DFT results

Task: estimate the HSE result for orthorhombic Ti8Sn15WO48 (space group Cmm2, orthorhombic).
Answer: density ρ 6.28 g/cm3 and signed distance to the hull of all other phases (positive above) 49 meV per atom

Task: estimate the r²SCAN result for tetragonal BaScO2 (space group P4/nmm, tetragonal).
Answer: density ρ 5.07 g/cm3, signed distance to the hull of all other phases (positive above) 232 meV per atom, E_coh per atom 5.86 eV/atom and density of states at the Fermi energy 0.35 per eV per atom

Q: What does r2SCAN+rVV10 give for monoclinic ordered Ge0.05Si0.95C (space group Pm, monoclinic)?
A: The density ρ is 3.39 g/cm3, the signed distance to the hull of all other phases (positive above) is 22 meV per atom and the E_coh per atom is 6.53 eV/atom.

Task: estimate the r²SCAN result for YPt2GaSi (space group P4/nmm).
Answer: density ρ 10.83 g/cm3, signed distance to the hull of all other phases (positive above) -32 meV per atom, E_coh per atom 5.73 eV/atom and density of states at the Fermi energy 0.47 per eV per atom

Q: What does GGA-PBEsol give for hexagonal Zr4Ti3Ge2C6 (space group P63/mmc, hexagonal)?
A: The density ρ is 6.19 g/cm3, the signed distance to the hull of all other phases (positive above) is 86 meV per atom and the density of states at the Fermi energy is 0.17 per eV per atom.

Q: What does r²SCAN give for monoclinic Ni2SiP3 (space group P21, monoclinic)?
A: The density ρ is 4.82 g/cm3, the signed distance to the hull of all other phases (positive above) is 136 meV per atom, the E_coh per atom is 4.31 eV/atom and the density of states at the Fermi energy is 0.24 per eV per atom.

Task: estimate the r²SCAN result for hexagonal Ti8VB18 (space group P6/mmm, hexagonal).
Answer: density ρ 4.59 g/cm3, signed distance to the hull of all other phases (positive above) 3 meV per atom, E_coh per atom 6.76 eV/atom and density of states at the Fermi energy 0.19 per eV per atom

Q: What does r2SCAN+rVV10 give for La8Pb5Sb (space group I-4)?
A: The density ρ is 7.93 g/cm3, the signed distance to the hull of all other phases (positive above) is 4 meV per atom, the E_coh per atom is 4.64 eV/atom and the density of states at the Fermi energy is 0.83 per eV per atom.

Q: What does r²SCAN give for hexagonal ZrAl (space group P63/mmc, hexagonal)?
A: The density ρ is 5.14 g/cm3, the signed distance to the hull of all other phases (positive above) is 0 meV per atom, the E_coh per atom is 5.18 eV/atom and the density of states at the Fermi energy is 0.42 per eV per atom.
Measurements on ZrAl (Cmcm) find a density of 5.02 g/cm³ (X-ray density, Guinier X-ray diffraction).

Task: estimate the r²SCAN result for PdGa5Al3O14 (space group P1).
Answer: density ρ 5.80 g/cm3, signed distance to the hull of all other phases (positive above) 29 meV per atom and E_coh per atom 5.24 eV/atom

Q: What does r²SCAN give for Ni5Ir2Al5Si3 (space group R3m) (no spin)?
A: The density ρ is 7.91 g/cm3, the E_coh per atom is 5.27 eV/atom and the density of states at the Fermi energy is 0.299 per eV per atom.

Task: estimate the rev-vdW-DF2 result for Ba4AsO2 (space group R-3m).
Answer: density ρ 4.85 g/cm3, signed distance to the hull of all other phases (positive above) 198 meV per atom and density of states at the Fermi energy 0.21 per eV per atom